Q: What does transition-state theory on rev-vdW-DF2//r²SCAN+rVV10 give for bis(cyclopentadienyl)ruthenium adsorbed on a full inhibitor layer of butylphosphonic acid (bound by BuPO3H2 + OH* → PC4H10O3* + H2O; 0.7 per nm²) on model SiOCH: methylated a-SiO₂, 2.8 Si-CH₃ nm⁻², 1.4 OH nm⁻² (supercell area 1.45 nm², p_gas = 10 Pa) (remark: not checked against measurements; one patch of a glass that a learned potential made; the slab may have a lower form; with estimated vibrations)?
A: The log10 of the equilibrium fractional coverage by the intact molecule, ignoring reactions (250 °C) is -6.8.

Task: estimate the transition-state theory on ωB97M-V//r²SCAN+rVV10 result for trimethylaluminium adsorbed on amorphous HfO2 with 6.7 OH per nm² (1.19 nm² cell, gas at 10 Pa) (remark: not checked against measurements; one patch of a glass that a learned potential made).
Answer: log10 of the equilibrium fractional coverage by the intact molecule, ignoring reactions (250 °C) 0.0

Task: estimate the transition-state theory on r²SCAN+rVV10 result for tetrakis(dimethylamido)titanium adsorbed on bare Mo(110) slab (supercell area 1.12 nm², p_gas = 10 Pa).
Answer: log10 of the equilibrium fractional coverage by the intact molecule, ignoring reactions (250 °C) 0.0

Q: What does transition-state theory on optB88-vdW//r²SCAN+rVV10 give for RuO4 adsorbed on a full inhibitor layer of butylphosphonic acid (bound by BuPO3H2 → PC4H10O3* + ½ H2; 5.7 per nm²) on bare Ru(0001) slab (supercell area 1.57 nm², p_gas = 10 Pa) (remark: not checked against measurements; each molecule is taken to wait as the bound ion; the adsorbed precursor is ionized, so this holds only at about one per cell; the reference layer relaxed to a lower form; with estimated vibrations)?
A: The log10 of the equilibrium fractional coverage by the intact molecule, ignoring reactions (250 °C) is -1.0.

Q: What does transition-state theory on HSE06-D3(BJ)//r²SCAN+rVV10 give for Mo(CO)6 adsorbed on a full inhibitor layer of acetic acid (bound by AcOH + OH* → C2H3O2* + H2O; 5.4 per nm²), less one molecule per cell, on a-Al₂O₃ (7.2 OH/nm²) (supercell area 1.11 nm², p_gas = 10 Pa) (remark: not checked against measurements; one patch of a glass that a learned potential made; the reference layer relaxed to a lower form; the slab has a lower form; with estimated vibrations)?
A: The log10 of the equilibrium fractional coverage by the intact molecule, ignoring reactions (250 °C) is -6.2.

Task: estimate the transition-state theory on r²SCAN+rVV10 result for (cyclopentadienyl)tris(dimethylamido)hafnium adsorbed on a full inhibitor layer of ethanol (bound by EtOH → C2H5O* + ½ H2; 4.7 per nm²) on bare Cu(111) slab (supercell area 1.48 nm², p_gas = 10 Pa) (remark: not checked against measurements; with estimated vibrations).
Answer: log10 of the equilibrium fractional coverage by the intact molecule, ignoring reactions (250 °C) -10.6

Q: What does transition-state theory on rev-vdW-DF2//r²SCAN+rVV10 give for methoxo(methyl)bis(methylcyclopentadienyl)hafnium adsorbed on a full inhibitor layer of acetic acid (bound by AcOH + NH2* → C2H3O2* + NH3; 4.3 per nm²) on amorphous Si₃N₄ film surface with NH₂ and NH site densities of 4.3 and 4.3 nm⁻², respectively (supercell area 1.16 nm², p_gas = 10 Pa) (remark: not checked against measurements; one patch of a glass that a learned potential made; the slab has a lower form; with estimated vibrations)?
A: The log10 of the equilibrium fractional coverage by the intact molecule, ignoring reactions (250 °C) is -8.6.

Q: What does transition-state theory on ωB97M-V//r²SCAN+rVV10 give for H2 adsorbed on hydroxylated monoclinic ZrO2(-111), with 4.5 bridging OH per nm², carrying the product of O-H* + Ru(EtCp)2 → O-Ru(EtCp)* + EtCpH (1.33 nm² cell, gas at 10 Pa) (remark: not checked against measurements; the precursor's own reaction is doubtful)?
A: The log10 of the equilibrium fractional coverage by the intact molecule, ignoring reactions (250 °C) is -9.0.

Q: What does transition-state theory on rev-vdW-DF2//r²SCAN+rVV10 give for tricarbonyl(trimethylenemethane)ruthenium adsorbed on a full inhibitor layer of aniline (bound by aniline → aniline*; 1.8 per nm²) on bare Pt(111) slab (supercell area 1.67 nm², p_gas = 10 Pa) (remark: not checked against measurements; it binds more strongly between the inhibitors; rates may be too high at low temperature; with estimated vibrations)?
A: The log10 of the equilibrium fractional coverage by the intact molecule, ignoring reactions (250 °C) is -9.0.

Task: estimate the transition-state theory on r²SCAN+rVV10 result for tetrakis(dimethylamido)molybdenum adsorbed on a full inhibitor layer of bis(dimethylamino)dimethylsilane (bound by SiMe2(NMe2)2 → SiC4H12N* + C2H6N*; 1.3 per nm²) on bare W(110) slab (supercell area 1.48 nm², p_gas = 10 Pa) (remark: not checked against measurements; with estimated vibrations).
Answer: log10 of the equilibrium fractional coverage by the intact molecule, ignoring reactions (250 °C) -9.2

Q: What does transition-state theory on optB88-vdW//r²SCAN+rVV10 give for tetrakis(dimethylamido)molybdenum adsorbed on a full inhibitor layer of acetic acid (bound by AcOH → C2H3O2* + ½ H2; 5.6 per nm²) on bare TiN(100) (1.78 nm² cell, gas at 10 Pa) (remark: not checked against measurements; its electronic state is in doubt; with estimated vibrations)?
A: The log10 of the equilibrium fractional coverage by the intact molecule, ignoring reactions (250 °C) is -8.5.

Task: estimate the transition-state theory on optB88-vdW//r²SCAN+rVV10 result for MoO2Cl2 adsorbed on a full inhibitor layer of (dimethylamino)trimethylsilane (bound by SiMe3(NMe2) + H* → SiC3H9* + C2H7N; 3.4 per nm²), less one molecule per cell, on 2×1 reconstruction of Si(100) with one OH and one H coadsorbed on each dimer and OH at the same end of every dimer in a row (supercell area 1.18 nm², p_gas = 10 Pa) (remark: not checked against measurements; with estimated vibrations).
Answer: log10 of the equilibrium fractional coverage by the intact molecule, ignoring reactions (400 °C) -7.3

Task: estimate the transition-state theory on optB88-vdW//r²SCAN+rVV10 result for tetrakis(dimethylamido)hafnium adsorbed on a full inhibitor layer of acetylacetone (enol) (bound by Hacac → C5H7O2* + H*; 2.6 per nm²) on clean C54-TiSi₂(001) surface (supercell area 1.57 nm², p_gas = 10 Pa) (remark: not checked against measurements; the slab has a lower form; with estimated vibrations).
Answer: log10 of the equilibrium fractional coverage by the intact molecule, ignoring reactions (250 °C) -7.7

Q: What does transition-state theory on rev-vdW-DF2//r²SCAN+rVV10 give for HfCl4 adsorbed on a full inhibitor layer of butanethiol (bound by BuSH + OH* → C4H9S* + H2O; 2.7 per nm²) on a-TiO₂ (4.1 OH/nm²) (supercell area 1.46 nm², p_gas = 10 Pa) (remark: not checked against measurements; one patch of a glass that a learned potential made; with estimated vibrations)?
A: The log10 of the equilibrium fractional coverage by the intact molecule, ignoring reactions (250 °C) is 0.0.